Computed values

## α-cristobalite SiO₂(101) surface with 4.9 single silanol groups per nm², band of the Si-O stretch of OH bonded to Si (mixed with the motion of the slab's own bonds; bend of OH bonded to Hf and Si; 6 modes per cell) at the reacting site after the step O-H* + Hf(OiPr)4 → O-Hf(OiPr)3* + iPrOH, slab model with a cell area of 1.6 nm²
rev-vdW-DF2 results
remark: not checked against measurements; the product may have lower forms
surface-normal component of the infrared intensity per cell: 200 km/mol

## fourth transition state in the aqueous cleavage of the Si-N bond of SiF3-NHSi(NH2)3 (a cluster model of silicon nitride) by F⁻, 3 further explicit waters, etchant at 1 mol/L, associative path; at this point: H transfer
ωB97M-V/SMD//B3LYP-D4 results
bond order (Wiberg) of the Si–N linkage to the departing fragment: 0.46
intrinsic atomic orbital partial charge on the central silicon atom: 1.94 e
IAO atomic charge on the departing N atom: -1.05 e

## N dangling-bond site backed by two Si with F added, close to the Si₃N₄/polar-GaN interfaces, 2.5 Å deep in a-Si₃N₄ on N-face GaN (000-1), interface 2
HSE results
remark: one site in one model; the passivant doesn't stay bonded at the defect; the defect moves or rebonds away from this site; this method missed its lab check
A_iso(14N) of the atom with the highest spin population, q = +1: 25.4 MHz

## amorphous In-Ga-Zn oxide (In:Ga:Zn = 3:2:1), O atom (neighbours Ga at 1.89 Å (which has 3 O), Zn at 1.93 Å (4 O), In at 2.11 Å (5 O); 3.18 Å from the defect) at an O vacancy (charge 0; the missing O was bonded to 2 In, 1 Ga and 1 Zn; nearest metals Zn at 1.7 Å, Ga at 1.7 Å, In at 2.6 Å, In at 3.0 Å and In at 3.7 Å), 1 eV broadening, energy scale calibrated to ZnO's measured peak
LAK with a full core hole on r²SCAN geometries results
remark: such values missed their lab check; a learned potential made the glass
energy of the 5th of 5 peaks in the oxygen K-edge X-ray absorption spectrum: 544.4 eV

## zinc-blende GaAs [F-43m], As on Ga's site next to Ga on As's site, charge 0, atom: Ga with 3 Ga at 2.38 to 2.39 Å and 1 As at 2.49 Å, part of the defect
HSE06 ΔSCF on r²SCAN geometries results
remark: such values missed their lab check, which had only other elements; one k-point can split like atoms by about 0.3 eV
Ga 2p XPS chemical shift relative to the defect-free host: -1.17 eV

## monoclinic ZrO₂ [#14], Ti dopant on a Zr site complexed with an O self-interstitial, most stable configuration of each charge state
HSE results
remark: not checked against measurements
V_rel (q = +1, EF = VBM): 1.4 Å³
Ω_rel for q = +1 with EF at the conduction-band minimum: 0.9 Å³

## RuO₂ [#136], C bound to the O vacancy, C at a site neighboring 3 Ru
r²SCAN results
remark: run without spin, though r2SCAN would give the crystal moments; rough, from a coarse k-mesh
relaxation volume ΔV_rel: 1.3 Å³

## Ga-Zn-O in the amorphous phase (Ga:Zn at. ratio 5:1), O atom (bonded to 2 Ga and 1 Zn; 2.63 Å from the defect) at an O vacancy (charge 0; the missing O was bonded to 2 Ga and 1 Zn; nearest metals Ga at 1.4 Å, Ga at 1.6 Å, Zn at 2.3 Å, Ga at 2.8 Å and Ga at 3.2 Å)
r²SCAN results
remark: such values missed their lab check; a learned potential made the glass
¹⁷O quadrupolar coupling constant C_Q: 5.83 MHz
ηQ: 0.56

## uncovered (0001) face of ruthenium, band of the C-C stretch of CH bonded to two C, Pt and Ru (mixed with the bend of CH bonded to two C, Pt and Ru; the lower in wavenumber of 2 such; 2 modes per cell) at the reacting site after the step Pt(MeCp)Me3 → C9H15Pt* + H* (Pt(MeCp)Me3 dissociates at a C-H bond of the ring's methyl), slab model with a cell area of 1.0 nm²
rev-vdW-DF2 results
remark: not checked against measurements; the product may have lower forms
surface-normal component of the infrared intensity per cell: 3.9 km/mol

## single Ti atom on unsupported pristine trigonal-prismatic (1H) monolayer WSe₂ at 4% equibiaxial tensile strain
r²SCAN+rVV10 results
remark: not checked against measurements; may not be converged; assumes that the spin changes freely; at its deepest site the atom has taken the place of one W, which it pushed off
trans-sheet penetration energy barrier measured from the deepest adsorption or binding site: 2.29 eV

## In-Ga-O in the amorphous phase (In:Ga at. ratio 1:5), Ga atom (bonded to 4 O; 3.16 Å from the defect) (the higher in coupling of 2 such) at an O vacancy with two H 4.2 and 7.2 Å away (charge +2; as one H on metal and a hydroxyl; the missing O was bonded to 3 Ga; the metals nearest to the vacant site are Ga at 1.9 Å, Ga at 2.2 Å, Ga at 2.3 Å, Ga at 3.0 Å and Ga at 3.0 Å)
r²SCAN results
remark: such values missed their lab check; a learned potential made the glass
nuclear quadrupole coupling constant C_Q of ⁷¹Ga: 17.7 MHz
ηQ: 0.54

## PbSnSSe monolayer of the SnS structure type whose top side carries Sn and S and whose bottom side carries Pb and Se, optimized after seeding polar displacements
r²SCAN+rVV10 results
remark: not checked against measurements; another form is lower than the polar one
length of the armchair lattice vector: 4.421 Å
lattice constant along the zigzag (ZZ) axis: 4.165 Å
thickness t between the top and bottom planes of atoms: 2.93 Å
armchair component of the polar cation displacement: 0.323 Å
in-plane 2D polarization: 243 pC/m
electric potential of the vacuum above relative to the vacuum below: -0.712 V

## the reaction Al(CH3CH(CH2)CH3)2(Cp)* → Al(CH3CH(CH2)CH3)(Cp)* + CH3CH(CH2)CH3* on Al/Ru-terminated RuAl(110)
harmonic transition-state theory on rev-vdW-DF2 results
remark: this method missed its lab check on barriers; an adsorbate's ring lies on the surface, and has nearly left its metal; the barrier may be too low, as DFT didn't follow the whole path
log10 kf(200 °C) in s⁻¹: 6.3
log10 kf(300 °C) in s⁻¹: 7.5
log10 kf(400 °C) in s⁻¹: 8.4
300 °C reverse rate constant per site at unit coverages, log10(k/s⁻¹): 5.6

## crystalline ZnSe (F-43m) containing 6.25 Cl_Se impurities per hundred Se sites (1.4×10²¹ cm⁻³), periodic dopants in charge state q = 0, undoped lattice parameters from r2SCAN, w/o SOC
HSE06 on r²SCAN geometries results
remark: not checked against measurements
band velocity at EF normalised to the undoped value after correction for band folding by the dopant array: 0.98
Fermi-surface spectral weight of the unfolded band: 85 %
Cl-projected weight of the band at EF: 4.8 %
projected weight of the undoped band on the atom to be replaced, at the Fermi surface: 2.7 %

## cleavage of the Si-O bond in Si(CF₃)(OH)₂-OSiH₃ by aqueous OH⁻, a cluster model for low-k dielectrics and silane monolayers, microsolvated by 3 extra waters, 1 mol/L etchant, associative route
ωB97M-V/C-PCM//B3LYP-D4 results
remark: this method missed its lab check
ΔG of the reactant complex vs. separated reactants (25 °C): -40.4 kJ mol⁻¹
first transition-state Gibbs energy referenced to infinitely separated reactants (silicon–oxygen bond formation and 2 hydrogen transfers, 25 °C): 0.8 kJ mol⁻¹
G_rel of the intermediate (adduct, 25 °C, separated reactants as reference): -51.2 kJ mol⁻¹
Gibbs energy of the Si–O cleavage transition state (TS2) at 25 °C measured from the reactants at infinite separation: -7.9 kJ mol⁻¹
ΔGPC relative to isolated reactants (T = 25 °C): -32.7 kJ mol⁻¹

## bare (0001) surface of α-Al₂O₃, C atom (bonded to 3 H and F) of intact adsorbed CH3F, surface concentration Γ = 0.73 nm⁻²
PBEsol ΔSCF on r²SCAN+rVV10 geometries results
remark: not checked against measurements; less sure, as electrons probably drifted into a level that the hole pulls down
ΔBE(C 1s) vs. C bonded to 3 H and F in CH₃F(g): -0.33 eV

## Si(100)-(2×1), with one F on each dimer atom, C atom (bonded to 3 H and N; C-N 1.45 Å; one of 6 alike) of intact adsorbed Sn(NMe2)4, coverage 0.85 per nm²
r²SCAN ΔSCF on r²SCAN+rVV10 geometries results
remark: not checked against measurements; at best metastable, as a reacted form is lower
C 1s BE shift vs. C bonded to 3 H and N in Sn(NMe2)4(g): 0.92 eV
initial-state shift ΔE_init(C 1s) relative to C bonded to 3 H and N in a free Sn(NMe2)4 molecule: 1.85 eV
ΔBE_FS(C 1s) vs. C bonded to 3 H and N in gas-phase Sn(N(CH3)2)4: -0.93 eV

## aqueous H₃PO₄ etching of the Si–O bond of Si(OH)₃-OCH₃ (cluster model of deposited SiO₂), microsolvated by 3 extra waters, 1 mol/L etchant, associative route
PBE0-D3(BJ)/SMD//B3LYP-D4 results
remark: this method missed its lab check
Gibbs free energy of activation ΔG‡ at 25 °C for the greatest climb from the reactants or any previously reached minimum: 62.5 kJ mol⁻¹
log10(k_Eyring/s⁻¹) per bond at 25 °C with 1 mol/L etchant: 1.8

## baddeleyite-type HfO₂, Sn dopant on a Hf site complexed with a Cu interstitial, charge +2, spin 1/2, about C1 symmetry, nucleus: Cu with 4 O at 1.90 to 1.93 Å, 1 Sn at 2.53 Å and 1 Hf at 2.56 Å, part of the defect and with the most spin
r²SCAN on HSE06 geometries results
spin density integrated over the atom's Voronoi cell: 0.576 electrons

## reaction 3 MoO2Br2(g) + 8 CH3OH(g) → Mo(s) + 2 MoOBr3(g) + 8 HCHO(g) + 4 H2(g) + 4 H2O(g)
ωB97M(2) with measured sublimation enthalpies results
remark: the same calculation in ωB97M-V missed its lab check
heat of reaction at 298 K (ΔH): 7.71 eV

## Ge(001)-2x1:Cl, reaction AsH3(g) + Cl* → AsH2* + HCl(g) (exchange with a surface group; the two bonds swap partners) at a surface Ge atom, 2.56 nm² simulation cell
rev-vdW-DF2//r²SCAN+rVV10 results
remark: not checked against measurements; a higher saddle may lie on the way; the saddle covers only a later part of the step; the saddle covers only part of the step
reverse barrier from the adsorbed products: 0.62 eV

## crystalline SiGe (F-43m) containing 6.25 Be_Si impurities per hundred Si sites (1.5×10²¹ cm⁻³), ordered alloy phase, periodic dopants in the neutral charge state, undoped r2SCAN lattice vectors, spin-orbit effects omitted
TASK on r²SCAN geometries results
remark: not checked against measurements
impurity scattering potential for holes (rms matrix element times cell volume) at q = 0.80 Å⁻¹ and 0.36 eV from the valence band edge: 120 eV Å³

## a-InGaZnO (In:Ga:Zn = 1:3:6), Ga atom (bonded to 4 O; 2.89 Å from the defect) at interstitial H (charge -1; as H on metal; nearest metals Zn at 1.6 Å, Zn at 1.7 Å, Zn at 2.8 Å, Zn at 2.8 Å and Ga at 2.9 Å)
HSE06 on r²SCAN geometries results
remark: such values missed their lab check; a learned potential made the glass; usually not the lowest form at this charge; includes a lasting rearrangement of the glass
nuclear quadrupole coupling constant C_Q of ⁷¹Ga: -12.0 MHz

## gaseous Ti(NMe2)2(OH), name: bis(dimethylamido)(hydroxo)titanium
ωB97M-V//ωB97X-D3(BJ) results
remark: a ground state's spin is unsure; spin-contaminated
proportion of the added electron's orbital lying outside the occupied shells of the free atoms at the optimized anion geometry: 4 %